Calculated properties

| Formula | Space group | Method | Result |
|---|---|---|---|
| VNbO$_{5}$ | P2/m | PET-OMat-S (machine-learned potential) | highest Γ-point phonon frequency of the simulation cell 987.5 cm⁻¹ |
| TiSiCSn | P3m1 | SevenNet-l3i5 (machine-learned potential) | highest Γ-point phonon frequency of the simulation cell 870.0 cm⁻¹ |
| YInGaAlN$_{4}$ | Cm | DFT (r2SCAN) | highest Γ-point phonon frequency of the simulation cell 734.1 cm⁻¹; formation energy referenced to the Cm phases of In$_{2}$GaAlN$_{4}$ and Y$_{2}$GaAlN$_{4}$ 5.458 meV/atom |
| In$_{4}$AlGaAs$_{6}$ | Cm | DFT (r2SCAN) | highest Γ-point phonon frequency of the simulation cell 345.6 cm⁻¹ |